First-principles data

In$_3$AgSn intermetallic in Cm by PBEsol → avg. NN distance at the Ag site (6 neighbors) 2.916 Å